crystal & space group & system & method & remark & result \\
\hline
Cs$_{2}$GeBr$_{6}$ & Fm$\bar{3}$m & (111) facet, 12.3 Å film & HISS+SOC & - & ionization potential 7.16 eV \\
VTaGe & Pnma & (010) facet, 3.4 Å film & HSE06 hybrid DFT & - & WF 3.98 eV \\
B2 AuSc & - & Hf$_{\mathrm{Sc}}$, 1 in 16 & HSE06 hybrid DFT & - & substitutional energy 0.87 eV \\
InAl$_{3}$Mg$_{2}$Te$_{8}$ & Pm & - & WC & - & calculated band gap 0.96 eV \\
Y2H2ClI3 & P3m1 & neutral H vacancy (site 1 of 2), 32-atom cell & HSE06+D3 & - & average outward relaxation of the first-neighbor shell around the defect 0.052 Å; greatest distance moved by any host atom 0.064 Å \\
Al$_{8}$Ti & I4/mmm & - & SevenNet-l3i5 (machine-learned potential) & without LO-TO splitting & highest-frequency Γ mode without LO–TO splitting 283 cm-1 \\
Al$_{2}$Ga$_{2}$InBAs$_{6}$ & Cm & - & SOGGA11 & - & atomic volume 22.0 Å³ per atom \\
K$_{3}$F$_{2}$Br & Immm & (100) facet, 6.4 Å film & HSEsol & - & ionization potential 5.41 eV \\
Cs$_{2}$PoAt$_{6}$ & Fm$\bar{3}$m & (111) facet, 20.7 Å film & TASK & - & calculated direct band gap 1.932 eV \\
ScNbPd14 & P4/mmm & Pt substituting for Pd (site 2 of 5), 1 in 28 & DFT (PBEsol) & - & average DOS within approximately ±0.4 eV of the Fermi level 1.008 states/eV per atom \\
Ba2Ga3Si & P-6m2 & - & r2SCAN meta-GGA & - & atomic volume 27.8 Å³ per atom \\
Y$_{2}$O$_{3}$ (yttrium(III) oxide) & C2/m & - & MS-PBEl & - & harmonic average of the effective mass of holes over crystal directions 0.921 m_e \\